{"compound": "NbTaCa4P6", "space_group": "C2", "method": "PBEsol", "atomic volume [Å^3/atom]": 25}
{"compound": "Pt2Sn3S8Se2", "space_group": "P3m1", "method": "optB86b-vdW", "remark": "doubtful: the gap is so narrow that the bands may be inverted", "electron effective mass m* [m₀]": 0.45}
{"compound": "Cu2ScAlCl8", "space_group": "C2", "method": "PBEsol+D3(BJ)-ATM", "average high-frequency dielectric constant": 3.715, "long-wavelength refractive index n_∞ averaged over polarisation directions": 1.927}
{"compound": "Mo3Zr3N4", "space_group": "R32", "method": "r2SCAN+SOC", "atomic volume [Å^3/atom]": 13}
{"compound": "NaBiHf2O6", "space_group": "R3", "system": "+3% uniaxial strain along [11-20]", "method": "MACE-MPA-0 (machine-learned potential)", "energy difference ΔE with respect to the unstrained lattice [meV per atom]": 6.869, "σ (uniaxial, tension positive) [GPa]": 5.279}
{"compound": "GeSeH2", "space_group": "Cm", "method": "rev-vdW-DF2", "calculated bandgap [eV]": 2.1}
{"compound": "RbCu3OSe", "space_group": "P3m1", "method": "PBEsol", "remark": "doubtful", "total (electronic + ionic) dielectric constant": 8}
{"compound": "InSn2Au", "space_group": "I4/mmm", "method": "PET-OMAD-S (machine-learned potential)", "remark": "doubtful: it relaxed to a cell whose proportions differ from the given one's by over 8%", "elastic stiffness c11 [GPa]": 15.20, "elastic stiffness c12 [GPa]": 105.3, "elastic stiffness c13 [GPa]": 54.85, "elastic stiffness c33 [GPa]": 66.33, "elastic stiffness c44 [GPa]": -0.75}
{"compound": "AlInPAs", "space_group": "Pmm2", "system": "[001] axis strained uniaxially by +0.75%", "method": "r2SCAN", "energy difference ΔE with respect to the unstrained lattice [meV per atom]": 0.289, "σ (uniaxial, tension positive) [GPa]": 0.515}
{"compound": "Ti3ZrHf2N6", "space_group": "C2/m", "system": "uniaxial ε_[100] = +1.6%, ε_⊥ = 0", "method": "PBEsol", "lowest Γ-point phonon frequency excluding acoustic modes (imaginary reported as negative) [cm⁻¹]": 87.52}
{"compound": "Ag2CdPbSe2Te2", "space_group": "Fmm2", "method": "PET-OMAD-S (machine-learned potential)", "compression modulus [GPa]": 43}
{"compound": "Mo3WN4", "space_group": "Pmm2", "method": "MACE-MPA-0 (machine-learned potential)", "compression modulus [GPa]": 426}